Calculated properties

- CuAu-ordered AlGaN2, -3% [001] uniaxial strain, lateral dimensions fixed: revPBE+D3(BJ) lowest zone-center optical phonon frequency (negative if imaginary) 220.4 cm-1
- Mn2Co2Fe in I4/mmm, tetragonal: MACE-MPA-0 (machine-learned potential) lowest zone-center optical phonon frequency (negative if imaginary) 99.61 cm-1
- B2 RuTi in Pm-3m, cubic, biaxially strained by +2.4% in the (111) plane: MACE-MPA-0 (machine-learned potential) lowest zone-center optical phonon frequency (negative if imaginary) 186.6 cm-1
- Zr2VIr3Si3 in Amm2: PET-OMat-S (machine-learned potential) lowest zone-center optical phonon frequency (negative if imaginary) 56.75 cm-1
- Sn2GeCdO4, sheet: PBEsol lowest zone-center optical phonon frequency (negative if imaginary) -163.5 cm-1
- CuLiS in P6_3/mmc, hexagonal, biaxially strained by +2% in the (0001) plane: r2SCAN lowest zone-center optical phonon frequency (negative if imaginary) 41.90 cm-1
- Al2CO (aluminium monoxycarbide) in P-6m2, hexagonal: PBEsol lowest zone-center optical phonon frequency (negative if imaginary) 300.1 cm-1, relative permittivity εr (electronic contribution, averaged over directions) 5.297, n∞ (orientational average) 2.301 [lab value: Al2CO (hexagonal, P63mc): refractive index = 2.11 (at 589 nm, in the basal plane)]
- MgCdCl4, sheet: PBEsol lowest zone-center optical phonon frequency (negative if imaginary) 73.61 cm-1
- Al4GeO8 in C2/m, monoclinic: MACE-MPA-0 (machine-learned potential) lowest zone-center optical phonon frequency (negative if imaginary) 156.9 cm-1
- TlGaTe2, sheet: PBE+D3 lowest zone-center optical phonon frequency (negative if imaginary) 28.27 cm-1
- Al4Y4Ge3Si in Amm2, orthorhombic: PET-MAD-S 1.6 (machine-learned potential) lowest zone-center optical phonon frequency (negative if imaginary) 74.40 cm-1
- PbTiO3 (lead titanium oxide) in Amm2, orthorhombic, in the PbZrO3 lattice: PBE lowest zone-center optical phonon frequency (negative if imaginary) -159.8 cm-1